Computed values

When Zr3O3N2 (Cmcm) is calculated with r2SCAN, the slope of Eg(T) at 300 K from lattice expansion alone is -0.02 meV/K, the ΔEg from zero-point lattice expansion is -9 meV and the thermal expansion (TE) correction to the static-lattice bandgap at 300 K is -11 meV.

We ran HSE06 + SOC on holes in CaB2O2(OH)4 (C2/c) and found that its (PF/τ)_max (300 K) is 14 ×10¹⁰ W/(m K² s), its (PF/τ)_max (600 K) is 23 ×10¹⁰ W/(m K² s) and its (PF/τ)_max (900 K) is 24 ×10¹⁰ W/(m K² s).